Computed values

* MoTi4C5 (space group #166), dilute Y impurity: r²SCAN heat of solution of Y on Mo's site 0.20 eV, heat of solution of Y on Mo's site at saturation 1.25 eV, change of volume by one atom of Y on Mo's site 9.1 Å³